Simulation summary

DFT-PBEsol gives ZrTiFe2Ir2In2 [P-4m2, #115] a density of states within about 0.2 eV of the Fermi level of 0.285 states/eV per atom.